DFT results

Task: estimate the rev-vdW-DF2 result for the reaction Ru(tmm)(CO)3* → Ru(tmm)(CO)2* + CO* on Al-terminated RuAl(100) precovered with 14.9 Al per nm² (1.61 nm² cell, tmm: trimethylenemethane) (remark: the saddle has no imaginary mode on a rigid slab; the surface itself rearranges; the layer is metastable).
Answer: Ru-C separation at the saddle point for the dissociating bond 3.15 Å, q_ads(TS), net Bader charge -7.47 e and ZPE difference between transition state and initial state -0.03 eV

Q: What does rev-vdW-DF2 give for the reaction RuCp2* → Ru(Cp)* + (Cp)* on Ru(10-15) precovered with 8.9 O per nm² (1.69 nm² cell) (remark: the layer has a lower arrangement that the search missed; the layer rearranges into a higher form than its reference, and a lower one may exist; the search may have missed a lower arrangement of the layer)?
A: The Ru-C separation at the saddle point for the dissociating bond is 2.83 Å, the transition-state imaginary-mode wavenumber with immobile slab atoms, sign dropped is 53 cm^-1, the q_ads(TS), net Bader charge is -0.04 e and the ZPE difference between transition state and initial state is -0.06 eV.